formula, symmetry, functional, result, measured
Sc4In2O, #139, r²SCAN, elastic shear modulus 44 GPa; Young's modulus 111 GPa, -
Li7Au2, #164, r²SCAN, magnetic moment 0.00 Bohr magnetons per atom, -
Sc2GaHfSe6, #12, r2SCAN+rVV10, elastic shear modulus 21 GPa; Young's modulus 50 GPa, -
YAlO3 (yttrium orthoaluminate), #167, r²SCAN, ΔH_f -3.60 eV atom⁻¹, "YAlO3 (perovskite, Pnma): formation enthalpy = -3.7589 eV/atom (298 K)"